First-principles data

[HISS+SOC] LaRu2SiGeN (space group No. 107): theoretical electronic band gap = 0.0 eV
[PBEsol] VIr2Rh (space group No. 123), -1% biaxial strain in the (110) plane: density of states N(E) averaged over approximately E_F ± 0.2 eV = 0.528 states/eV per atom, avg. Fermi velocity v_F = 4.949 10⁵ m/s, energy relative to the unstrained structure = 6.316 meV/atom, average in-plane stress (σ_xx + σ_yy)/2 (tensile > 0) = -7.626 GPa
[SCAN+rVV10] ZrAuGa (space group No. 216): electron band mass = 0.50 m₀
[PBEsol] AuGaS2 (space group No. 122): V/N = 21 Å³ per atom